unimolecular decomposition of SF$_{5}$Br(g) to SF$_{4}$Br(g) and F(g) by ωB97M-V//ωB97X-D3(BJ) (remark: not checked against measurements; a species has a lower, rearranged form) => bond dissociation energy at 0 K 4.30 eV